Computed values

N12-SX run on radium cadmium phosphide (RaCd₂P₂) (P3̄m1), (112̄0) surface, film thickness 4.4 Å finished: calculated band gap = 1.6 eV
DFT-LDA run on B2 nickel monoaluminide, Pt_Al center, substituted fraction x = 1/16 finished: near-Fermi-level density of states (DOS, window half-width ≈ 0.4 eV) = 0.440 states/eV per atom
HSE03 run on VSnO4 (I41md) finished: calculated band gap = 2.3 eV
GGA-PBEsol run on intermetallic Ta₆Nb₅ (C2/m) finished: average volume per atom = 18 Å3/atom
rev-vdW-DF2 run on V4InC2As (P-6m2), (11-20) surface, 7.6 Å film (remark: doubtful: it includes the strain energy of another functional's geometry) finished: surface energy per unit area = 2.5 J/m^2
HSE06 hybrid DFT run on francium thallium tantalum oxide (Fr₂TlTaO₄) (Imm2), S_O center (5-fold site), 6.25% S substitution finished: calculated widest band gap in the vicinity of the Fermi level = 4.571 eV, calculated E_LUMO − E_HOMO = 4.571 eV
HSE06 hybrid DFT run on lithium metatitanate (Li₂TiO₃) (C2/c) finished: calculated band gap = 4.1 eV
HSE06 hybrid DFT run on sodium lithium rhodium hydride (Na₂LiRhH₆) (Fm3̄m) finished: bulk elastic modulus = 43 GPa
r2SCAN+D3(BJ)+SOC run on Hf₂TaSSe₅, neutral V_Hf center (next to 2 S and 4 Se) in a sheet, supercell of 27 atoms (remark: doubtful) finished: workfunction = 6.0 eV
GGA-PBEsol run on rubidium chromium selenide (RbCrSe₂) (R3m), (112̄0) surface, film thickness 5.7 Å finished: largest atomic spin magnetic moment = 3.096 μ_B
r2SCAN+D3(BJ) run on HfS (I41md), (110) surface, 3.6 Å film finished: workfunction = 3.1 eV
GGA-PBEsol run on V7Co6, (10-11) film, about 8 Å thick, with Fe for the outermost Co (remark: doubtful: the cells may differ in a second way, such as a distortion that only some of them made, so their differences needn't come from the stated change) finished: mean nearest-neighbor separation = 2.332 Å, separation of the outermost nuclei along the surface normal = 7.321 Å, minimum distance d_min from a substitution site to any atom in the rest of the slab = 2.239 Å